Computed values

| Formula | Symmetry | System | Method | Remark | Result |
|---|---|---|---|---|---|
| YScAl2N4 | R3m | (11-20) surface, d_slab = 7.8 Å | PET-OMat-S (machine-learned potential) | - | surface energy γ 1.9 J m-2 |
| GaAl4NAs4 | Cm | - | r²SCAN+D3(BJ)-ATM | - | enthalpy of formation -0.6 eV atom⁻¹ |
| Y5Sc3As7P | R3m | - | HSE06 | - | computed E_gap 0.0 eV |
| Ga3AlAsSb3 | P1 | V_Sb^0 defect (site 2 of 3), 32-atom supercell, referenced to the pure elements | BEEF-vdW | doubtful: it includes the strain energy of another functional's geometry | defect formation energy 2.2 eV |
| Ag4Cd2SiGeS8 | Pm | - | AM05 | - | computed E_gap 0.8 eV |
| NbFeP | Pnma | (010) surface, 3.6 Å film | LDA | - | net magnetic moment μ 0.2 μB/atom |
| Hf2Cr3Ir | P63/mmc | - | PET-OMat-S (machine-learned potential) | - | B0 193 GPa |
| CaZn3Ga | I4mm | (100) surface, 6.3 Å film | HSE06 | - | N(E) within ~0.2 eV of EF 0.435 states/eV per atom |
| Sc3Ir2Ni | P-3m1 | Ru_Ir defect (site 2 of 3), 1 out of 12 | r²SCAN+rVV10 | - | N(E) within ~0.4 eV of EF 0.449 states/eV per atom |
| Mg6La2Si3 | P31m | Hf_La defect, 1 out of 12 | r2SCAN | - | length of lattice vector a 8.188 angstrom; c-axis lattice parameter 4.332 angstrom; lattice volume change on a per-atom basis -1.107 % |
| CoNiB | Fdd2 | - | LDA | - | N(E) within ~0.4 eV of EF 0.884 states/eV per atom |
| Mg2Si (magnesium silicide) | Pnma | Cu_Mg defect (12-fold site), 1 out of 16 | rev-vdW-DF2 | doubtful: it includes the strain energy of another functional's geometry | energy of substitution 0.2 eV |